Simulation summary

Formula  System  Theory  Remark  Result
amorphous oxide of Ga and Zn in the atomic ratio 2:1  O atom (bonded to 1 Ga and 2 Zn; 2.93 Å from the defect) at an O vacancy (charge 0; the missing O was bonded to 3 Ga; nearest metals Ga at 1.4 Å, Ga at 1.6 Å, Ga at 2.0 Å, Zn at 3.4 Å and Ga at 3.5 Å)  r2SCAN meta-GGA  such values missed their lab check; a learned potential made the glass  ¹⁷O QCC (C_Q) 4.78 MHz; electric field gradient asymmetry parameter 0.57
amorphous oxide of Ga and Zn in the atomic ratio 1:2  O atom (bonded to 1 Ga and 2 Zn; 2.09 Å from the defect) at interstitial H (charge -1; as a hydroxyl; nearest metals Ga at 2.3 Å, Zn at 2.4 Å, Zn at 2.6 Å, Zn at 2.7 Å and Zn at 3.0 Å)  r2SCAN meta-GGA  such values missed their lab check; a learned potential made the glass; metals trap two of the electrons, and in HSE06 such forms are almost never as stable as charge +1; includes a lasting rearrangement of the glass  ¹⁷O QCC (C_Q) -4.41 MHz; electric field gradient asymmetry parameter 0.53
In-Ga-Zn oxide (amorphous, 1:3:2 metal atomic ratio)  O atom (bonded to 3 Ga and 1 Zn; to 2 Ga and 1 Zn without the defect; 3.31 Å from the defect) at an O vacancy (charge 0; the missing O was bonded to 1 In and 2 Ga; nearest metals Ga at 1.8 Å, In at 1.8 Å, Ga at 2.8 Å, Ga at 3.3 Å and Zn at 3.3 Å)  HSE06 on r²SCAN geometries  such values missed their lab check; a learned potential made the glass  ¹⁷O QCC (C_Q) -3.64 MHz
In-Ga-Zn oxide (amorphous, 5:1:6 metal atomic ratio)  O atom (bonded to 3 In and 1 Zn; 3.98 Å from the defect) at interstitial H (charge +1; as a hydroxyl; nearest metals In at 2.5 Å, In at 2.6 Å, In at 2.7 Å, Ga at 2.7 Å and Zn at 3.0 Å)  LAK on r²SCAN geometries  such values missed their lab check; a learned potential made the glass  ¹⁷O QCC (C_Q) 1.87 MHz
In-Ga-Zn oxide (amorphous, 3:2:1 metal atomic ratio)  O atom (bonded to 4 In; 3.83 Å from the defect) at interstitial H (charge -1; as a hydroxyl; nearest metals Ga at 2.3 Å, In at 2.3 Å, In at 2.6 Å, In at 2.9 Å and Ga at 2.9 Å)  LAK on r²SCAN geometries  such values missed their lab check; a learned potential made the glass; it may ionize in a larger cell; metals trap two of the electrons, and in HSE06 such forms are almost never as stable as charge +1  ¹⁷O QCC (C_Q) -2.00 MHz
amorphous InGaZnO4 (cooled at 3 K/ps)  O atom (bonded to 1 In, 1 Ga and 1 Zn; 3.85 Å from the defect) at interstitial H (charge -1; as a hydroxyl; nearest metals Zn at 2.5 Å, In at 2.5 Å, Zn at 2.5 Å, In at 2.6 Å and Zn at 2.6 Å)  r2SCAN meta-GGA  such values missed their lab check; a learned potential made the glass; it may ionize in a larger cell; metals trap two of the electrons, and in HSE06 such forms are almost never as stable as charge +1; includes a lasting rearrangement of the glass  ¹⁷O QCC (C_Q) 5.40 MHz; electric field gradient asymmetry parameter 0.21
amorphous Ga-Zn oxide (Ga:Zn = 1:1)  O atom (neighbours Ga at 1.92 Å (which has 4 O), Zn at 2.00 Å (4 O), Zn at 2.01 Å (4 O), Zn at 2.15 Å (4 O); 3.04 Å from the defect) at an O vacancy (charge 0; the missing O was bonded to 2 Ga and 1 Zn; nearest metals Ga at 1.7 Å, Zn at 1.9 Å, Ga at 2.9 Å, Ga at 3.0 Å and Ga at 3.6 Å)  LAK on r²SCAN geometries  such values missed their lab check; a learned potential made the glass; includes a lasting rearrangement of the glass  ¹⁷O QCC (C_Q) 2.88 MHz; electric field gradient asymmetry parameter 0.80
amorphous In-Zn oxide (In:Zn = 5:1)  O atom (bonded to 4 In; 3.86 Å from the defect) at interstitial H (charge -1; as H on metal; nearest metals In at 1.7 Å, In at 1.8 Å, In at 2.7 Å, Zn at 3.4 Å and Zn at 3.6 Å)  r2SCAN meta-GGA  such values missed their lab check; a learned potential made the glass; usually not the lowest form at this charge  ¹⁷O QCC (C_Q) 1.48 MHz; electric field gradient asymmetry parameter 0.20
In-Ga-Zn oxide (amorphous, 2:3:1 metal atomic ratio)  O atom (bonded to 1 In and 2 Ga; to 2 In and 1 Ga without the defect; 2.40 Å from the defect) at interstitial H (charge -1; as H on metal; nearest metals Zn at 1.7 Å, Ga at 2.0 Å, In at 2.2 Å, In at 2.3 Å and Zn at 2.9 Å)  HSE06 on r²SCAN geometries  such values missed their lab check; a learned potential made the glass; usually not the lowest form at this charge  ¹⁷O QCC (C_Q) -4.01 MHz
amorphous Ga$_2$O$_3$ (a-Ga$_2$O$_3$)  O atom (bonded to 3 Ga at 1.85 to 1.95 Å) (the 3rd highest in coupling of 4 such), pristine, quenched model 7  r2SCAN meta-GGA  such values missed their lab check; a learned potential made the glass  ¹⁷O QCC (C_Q) 5.45 MHz; electric field gradient asymmetry parameter 0.41
amorphous In-Ga oxide (In:Ga = 1:5)  O atom (bonded to 3 Ga; 3.56 Å from the defect) at interstitial H (charge +1; as a hydroxyl; nearest metals Ga at 2.3 Å, Ga at 2.5 Å, Ga at 2.6 Å, Ga at 3.0 Å and Ga at 3.2 Å)  r2SCAN meta-GGA  such values missed their lab check; a learned potential made the glass  ¹⁷O QCC (C_Q) 5.62 MHz; electric field gradient asymmetry parameter 0.08
In-Ga-Zn oxide (amorphous, 1:2:1 metal atomic ratio)  O atom (bonded to 3 Ga; 3.64 Å from the defect) at an O vacancy holding one H (charge -1; as H on metal; the missing O was bonded to 1 In, 1 Ga and 1 Zn; nearest metals Ga at 1.8 Å, Zn at 2.1 Å, In at 2.6 Å, Zn at 3.0 Å and Ga at 3.2 Å)  LAK on r²SCAN geometries  such values missed their lab check; a learned potential made the glass; it may ionize in a larger cell; metals trap two of the electrons, and in HSE06 such forms are almost never as stable as charge +1  ¹⁷O QCC (C_Q) 5.11 MHz
amorphous oxide of In and Zn in the atomic ratio 1:3  O atom (bonded to 4 Zn; 3.29 Å from the defect) at an O vacancy (charge 0; the missing O was bonded to 1 In and 3 Zn; nearest metals Zn at 1.5 Å, Zn at 1.5 Å, In at 2.1 Å, Zn at 2.5 Å and Zn at 3.0 Å)  r2SCAN meta-GGA  such values missed their lab check; a learned potential made the glass; it may ionize in a larger cell  ¹⁷O QCC (C_Q) -2.26 MHz; electric field gradient asymmetry parameter 0.17
amorphous oxide of In and Ga in the atomic ratio 2:1  O atom (bonded to 1 In and 2 Ga; 2.61 Å from the defect) at interstitial H (charge -1; as a hydroxyl; nearest metals Ga at 2.3 Å, Ga at 2.4 Å, In at 2.6 Å, In at 2.8 Å and Ga at 3.0 Å)  HSE06 on r²SCAN geometries  such values missed their lab check; a learned potential made the glass; it may ionize in a larger cell; metals trap two of the electrons, and in HSE06 such forms are almost never as stable as charge +1; includes a lasting rearrangement of the glass  ¹⁷O QCC (C_Q) 4.06 MHz
amorphous oxide of In and Zn in the atomic ratio 1:2  O atom (bonded to 3 In and 1 Zn; 3.00 Å from the defect) at an O vacancy holding two H (charge 0; as two H on metals; the missing O was bonded to 1 In and 3 Zn; nearest metals Zn at 1.8 Å, In at 1.8 Å, Zn at 2.2 Å, Zn at 2.7 Å and In at 3.2 Å)  HSE06 on r²SCAN geometries  such values missed their lab check; a learned potential made the glass  ¹⁷O QCC (C_Q) 2.11 MHz
amorphous oxide of In and Zn in the atomic ratio 2:1  O atom (bonded to 3 In and 1 Zn; 3.27 Å from the defect) at interstitial H (charge -1; as a hydroxyl; nearest metals Zn at 2.5 Å, Zn at 2.6 Å, In at 2.7 Å, In at 2.8 Å and In at 2.9 Å)  r2SCAN meta-GGA  such values missed their lab check; a learned potential made the glass; metals trap two of the electrons, and in HSE06 such forms are almost never as stable as charge +1; includes a lasting rearrangement of the glass; the sign means little, as η is near 1  ¹⁷O QCC (C_Q) -1.65 MHz; electric field gradient asymmetry parameter 0.96
amorphous In-Ga-Zn oxide (In:Ga:Zn = 1:4:1)  O atom (bonded to 1 In and 2 Ga; 3.73 Å from the defect) at interstitial H (charge +1; as a hydroxyl; nearest metals Ga at 2.4 Å, Ga at 2.6 Å, In at 2.6 Å, Zn at 2.8 Å and In at 3.3 Å)  HSE06 on r²SCAN geometries  such values missed their lab check; a learned potential made the glass; includes a lasting rearrangement of the glass  ¹⁷O QCC (C_Q) 6.13 MHz
In-Ga-Zn oxide (amorphous, 2:1:3 metal atomic ratio)  O atom (bonded to 2 In and 2 Zn; 2.88 Å from the defect) at an O vacancy holding one H (charge -1; as H on metal; the missing O was bonded to 1 In, 1 Ga and 1 Zn; nearest metals Zn at 1.7 Å, Ga at 1.7 Å, In at 2.3 Å, In at 2.8 Å and Zn at 3.2 Å)  LAK on r²SCAN geometries  such values missed their lab check; a learned potential made the glass; it may ionize in a larger cell; metals trap two of the electrons, and in HSE06 such forms are almost never as stable as charge +1; the sign means little, as η is near 1  ¹⁷O QCC (C_Q) -2.37 MHz
amorphous oxide of Ga and Zn in the atomic ratio 5:1  O atom (bonded to 1 Ga and 3 Zn at 1.84 to 2.16 Å), pristine, quenched model 6  HSE06 on r²SCAN geometries  such values missed their lab check; a learned potential made the glass  ¹⁷O QCC (C_Q) -2.75 MHz
In-Ga-Zn oxide (amorphous, 2:1:2 metal atomic ratio)  O atom (bonded to 1 In, 1 Ga and 1 Zn; 3.05 Å from the defect) at interstitial H (charge -1; as a hydroxyl; nearest metals Zn at 2.4 Å, In at 2.5 Å, Zn at 2.6 Å, Zn at 3.0 Å and In at 3.0 Å)  r2SCAN meta-GGA  such values missed their lab check; a learned potential made the glass; it may ionize in a larger cell; metals trap two of the electrons, and in HSE06 such forms are almost never as stable as charge +1; includes a lasting rearrangement of the glass  ¹⁷O QCC (C_Q) 5.13 MHz; electric field gradient asymmetry parameter 0.42
amorphous oxide of Ga and Zn in the atomic ratio 1:5  O atom (bonded to 1 Ga and 2 Zn; to 1 Ga and 3 Zn without the defect; 3.77 Å from the defect) at interstitial H (charge -1; as a hydroxyl; nearest metals Zn at 2.4 Å, Zn at 2.6 Å, Zn at 2.7 Å, Zn at 2.7 Å and Zn at 2.7 Å)  r2SCAN meta-GGA  such values missed their lab check; a learned potential made the glass; metals trap two of the electrons, and in HSE06 such forms are almost never as stable as charge +1; includes a lasting rearrangement of the glass  ¹⁷O QCC (C_Q) 4.31 MHz; electric field gradient asymmetry parameter 0.43
In-Ga-Zn oxide (amorphous, 1:1:4 metal atomic ratio)  O atom (bonded to 4 Zn; 2.74 Å from the defect) at an O vacancy with one H 2.9 Å away (charge -1; as H on metal; the missing O was bonded to 4 Zn; the metals nearest to the vacant site are Zn at 1.1 Å, Zn at 1.6 Å, Zn at 2.2 Å, Zn at 3.2 Å and Zn at 3.3 Å)  HSE06 on r²SCAN geometries  such values missed their lab check; a learned potential made the glass; metals trap two of the electrons, and in HSE06 such forms are almost never as stable as charge +1; includes a lasting rearrangement of the glass  ¹⁷O QCC (C_Q) 3.43 MHz
amorphous oxide of In and Ga in the atomic ratio 1:2  O atom (bonded to 1 In and 3 Ga at 1.87 to 2.31 Å), pristine, quenched model 3  r2SCAN meta-GGA  such values missed their lab check; a learned potential made the glass  ¹⁷O QCC (C_Q) -3.18 MHz; electric field gradient asymmetry parameter 0.35
amorphous In-Ga-Zn oxide (In:Ga:Zn = 3:1:1)  O atom (bonded to 3 In and 1 Zn; 2.64 Å from the defect) at an O vacancy (charge 0; the missing O was bonded to 2 In and 2 Zn; nearest metals Zn at 1.4 Å, Zn at 1.5 Å, In at 2.4 Å, In at 2.6 Å and Zn at 3.6 Å)  r2SCAN meta-GGA  such values missed their lab check; a learned potential made the glass  ¹⁷O QCC (C_Q) 2.58 MHz; electric field gradient asymmetry parameter 0.29